We ran r²SCAN on the 14 O atoms (those within 4 Å of the defect) at an O vacancy (charge +2; the missing O was bonded to 1 In, 1 Ga and 1 Zn; nearest metals In at 2.1 Å, Ga at 2.3 Å, Zn at 2.4 Å, In at 3.0 Å and In at 3.4 Å) in amorphous InGaZnO4 (remark: not checked against measurements; a learned potential made the glass; without the cell's charged background, about 0.2 eV higher per unit of positive charge) and found that its average initial-state O 1s core-level binding energy shift relative to the same atoms in the defect-free structure is 0.30 eV.